Calculated properties

1. Cd₅HgS₅Te (P3m1), at a pressure of 8 GPa: HSE06 calculated Eg (direct) 0.502 eV